Crystal & Method & Remark & Cahill-Watson-Pohl minimum thermal conductivity at T = 300 K [W/mK] & Glass-limit thermal conductivity from Cahill's formula for T ≫ Θ$_{D}$ [W/mK] & Longitudinal acoustic (LA) sound velocity v$_{LA}$ [km s⁻¹] & Transverse sound velocity [km s⁻¹] \\
\hline
amorphous Ge49In19Te32 & r2SCAN+rVV10 & a learned potential made the glass; its conductivities tend to be high & 0.39 & 0.40 & 3.17 & 1.77 \\
Si-Mg-Ca-O-N glass (cation ratio Si:Mg:Ca = 58:34:8, N/(N+O) = 0.24) & r2SCAN+rVV10 & a learned potential made the glass & 1.3 & 1.6 & 7.08 & 4.02 \\
amorphous Si66C34 at 2.531 g/cm³ & r2SCAN+rVV10 & a learned potential made the glass & 1.3 & 1.8 & 8.80 & 5.50 \\
SiC glass (atomic ratio Si:C = 15:85, 2.106 g/cm3) & r2SCAN+rVV10 & a learned potential made the glass & 1.6 & 2.4 & 10.1 & 5.94 \\